| crystal | case | method | remark | result |
|---|---|---|---|---|
| a free-standing (010) film of 6 cation layers cut from monoclinic (P21/c) HfO2 | with 3 H2O taken up on each face per 26 Å² cell | one-shot HSE06 on r2SCAN+rVV10 orbitals and geometries | this method missed its lab check; some molecules are loosely bound and turn easily; sensitive to the arrangement of H; the k-mesh can miss a band edge | mean bulk-based ionization potential (IP) of the top and bottom surfaces 6.45 eV |
| free-standing (011) slab of polar orthorhombic (Pca21) Hf$_{0.5}$Zr$_{0.5}$O$_2$ with 8 cation layers | polar axis c, Hf and Zr in alternate planes, with 1 × (O replaced by N on the positive face and O replaced by F on the negative face) per 37 Å² cell | r2SCAN+rVV10 | the same calculation in HSE06 missed its lab check; the k-mesh can miss a band edge | ionisation potential from the bulk valence band maximum at the positively polarised face 6.38 eV; ionisation potential from the bulk valence band maximum at the negatively polarised face 6.55 eV |
| free-standing (110) slab of polar orthorhombic (Pca21) ZrO$_2$ with 8 cation layers | P ∥ c, 3 NH$_3$(ads) per face, 37 Å² cell | r2SCAN+rVV10 | the same calculation in HSE06 missed its lab check; some molecules are loosely bound and turn easily; sensitive to the arrangement of H; the k-mesh can miss a band edge | mean bulk-based ionization potential (IP) of the top and bottom surfaces 5.44 eV |